First-principles data

[r2SCAN+rVV10] wurtzite-type AlN with magnesium substituted on 37.5% and molybdenum on 12.5% of the cation sites, stress-free, one quasi-random Al24Mg18Mo6N48 cell (remark: an electronic state is unsure): average bond length of Al = 1.888 Å